Computed values

EtCpH adsorbed on Al/Ru-terminated RuAl(110), EtCpH: 1-ethylcyclopentadiene; r2SCAN+rVV10//rev-vdW-DF2 (remark: the same calculation in rev-vdW-DF2 missed its lab check on binding energies; the slab's lower magnetic state isn't used); harmonic ΔG<sub>ads</sub> at 200 °C, 10 Pa -0.94 eV; harmonic ΔG<sub>ads</sub> at 300 °C, 10 Pa -0.64 eV; harmonic ΔG<sub>ads</sub> at 400 °C, 10 Pa -0.35 eV
AlH<sub>2</sub>(CH<sub>3</sub>) adsorbed on Al/Cu-terminated θ-CuAl<sub>2</sub> (101) slab; optB88-vdW//rev-vdW-DF2 (remark: the same calculation in rev-vdW-DF2 missed its lab check on binding energies); harmonic ΔG<sub>ads</sub> at 200 °C, 10 Pa -0.28 eV; harmonic ΔG<sub>ads</sub> at 300 °C, 10 Pa -0.02 eV; harmonic ΔG<sub>ads</sub> at 400 °C, 10 Pa 0.24 eV